We ran r2SCAN+U on cubic CuRh$_2$O$_4$ and found that its Cu 3d PDOS per atom integrated over occupied states is 9.6, its occupied Cu 3d band center relative to the Fermi level is -1.90 eV, its Rh 4d PDOS per atom integrated over occupied states is 7.2, its occupied Rh 4d band center relative to the Fermi level is -2.69 eV, its O 2p PDOS per atom integrated over occupied states is 4.9 and its occupied O 2p band center relative to the Fermi level is -4.89 eV.

When MnTiO$_4$ (Cccm) is calculated with r2SCAN+U, the magnitude of C$_Q$(Ti) is 26.9 MHz and the highest Ti NQR frequency is 5.51 MHz.

We ran r2SCAN+rVV10 shifted to the HSE06 gap on Fr$_2$B$_2$S$_5$ (Cmcm) and found that its refractive index along the a axis at 589 nm is 2.20, its index of refraction for b-polarized light (589 nm) is 1.99 and its real part of the refractive index for E ∥ c at 589 nm is 1.74.

When Rb3Tl2NpSe6 (C2/m) is calculated with r2SCAN+rVV10, the closest Np–Se contact distance is 2.84 Å, the closest Tl–Se contact distance is 2.95 Å and the closest Rb–Se contact distance is 3.39 Å.

When HgInF6 (P-1) is calculated with DFT (r2SCAN), the formation energy from the elements is -2.0 eV atom⁻¹.

We ran r2SCAN+rVV10 on GaC4N2H4Cl3 (C2/c) and found that its Ga 4s PDOS per atom integrated over occupied states is 0.8, its mean energy of the filled gallium 4s states measured from the valence band edge is -6.99 eV, its Ga 4p PDOS per atom integrated over occupied states is 1.0, its mean energy of the filled gallium 4p states measured from the valence band edge is -2.52 eV, its C 2p PDOS per atom integrated over occupied states is 2.7 and its mean energy of the filled carbon 2p states measured from the valence band edge is -4.82 eV.

When CrSbO2F6 (P-1) is calculated with r2SCAN+U+rVV10, the largest on-site spin moment (sphere-integrated) is 0.80 μ_B.

When C15 KBi$_2$ is calculated with r2SCAN+rVV10, the Im ε$_{inter}$ at ħω = 0.5 eV is 132, the Im ε$_{inter}$ at ħω = 0.75 eV is 53, the Im ε$_{inter}$ at ħω = 1 eV is 24, the Im ε$_{inter}$ at ħω = 1.25 eV is 10, the Im ε$_{inter}$ at ħω = 1.5 eV is 5.2 and the Im ε$_{inter}$ at ħω = 2 eV is 2.3.